Calculated properties

BaMnCuAs2 [I-4m2] / r2SCAN / mean Bader basin volume (Ba): 26.9 Å³ / mean Bader basin volume (Mn): 13.3 Å³ / mean Bader basin volume (Cu): 14.8 Å³ / mean Bader basin volume (As): 27.8 Å³
orthorhombic Sn₂Pb₄Sb₂O₁₃ [Imm2] / r2SCAN / mean Bader basin volume (Pb): 21.5 Å³ / mean Bader basin volume (Sn): 9.9 Å³ / mean Bader basin volume (Sb): 8.9 Å³ / mean Bader basin volume (O): 13.4 Å³
hexagonal Hf₅Ge₃P [P6₃/mcm] / r2SCAN / mean Bader basin volume (Hf): 14.9 Å³ / mean Bader basin volume (Ge): 23.0 Å³ / mean Bader basin volume (P): 18.6 Å³
tetragonal Pt₂RhMo [I4̄m2] / r2SCAN / mean Bader basin volume (Mo): 12.4 Å³ / mean Bader basin volume (Rh): 14.2 Å³ / mean Bader basin volume (Pt): 16.3 Å³
monoclinic NpLa₂Cs₃Se₆ [C2/m] / r2SCAN+rVV10 / mean Bader basin volume (Cs): 38.8 Å³ / mean Bader basin volume (La): 22.5 Å³ / mean Bader basin volume (Np): 22.8 Å³ / mean Bader basin volume (Se): 39.6 Å³
hexagonal Zn₂Ru₁₂P₇ [P6̄] / r2SCAN / mean Bader basin volume (Ru): 14.4 Å³ / mean Bader basin volume (Zn): 13.3 Å³ / mean Bader basin volume (P): 12.4 Å³
rhombohedral Os₂Ba₆ON₆ [R3̄] / r2SCAN / mean Bader basin volume (Ba): 26.3 Å³ / mean Bader basin volume (Os): 22.9 Å³ / mean Bader basin volume (O): 15.6 Å³ / mean Bader basin volume (N): 17.0 Å³
tetragonal RhRuVGe [I4̄m2] / r2SCAN / mean Bader basin volume (V): 9.3 Å³ / mean Bader basin volume (Ru): 16.0 Å³ / mean Bader basin volume (Rh): 15.8 Å³ / mean Bader basin volume (Ge): 13.2 Å³